Simulation summary

With DFT-HSE06, we obtain for Nd_Ca in SnCa₂O₄ (space group Pbam) (remark: 4f levels left out) an ε(0/+) − Ev of 4.50 eV and an Ec − ε(0/+) of 0.04 eV. With DFT-HSE06, we obtain for Tiᵢ in TiBa₄Sb₄ (space group P4₂/nmc) (remark: further charges may be stable) an ε(+/2+) − Ev of 0.76 eV and an Ec − ε(+/2+) of 0.33 eV. With r²SCAN with HSE06 band edges, we obtain for C_N in Ga₃ScN₄ (space group Cm) (at (0.31, 0, 0.3), Wyckoff 2a) an ε(0/3+) − Ev of 0.86 eV, an Ec − ε(0/3+) of 2.53 eV, an ε(-/0) − Ev of 1.16 eV and an Ec − ε(-/0) of 2.22 eV. Calculations on Zn on Sr's site in Sr2ZnO3 (space group Pnma) (site 4c at 0.22 0.25 0.95) with r²SCAN with HSE06 band edges yield an ε(0/+) − Ev of 0.70 eV, an Ec − ε(0/+) of 3.60 eV, an ε(-/0) − Ev of 3.75 eV, an Ec − ε(-/0) of 0.54 eV, an ε(2-/-) − Ev of 4.06 eV and an Ec − ε(2-/-) of 0.24 eV.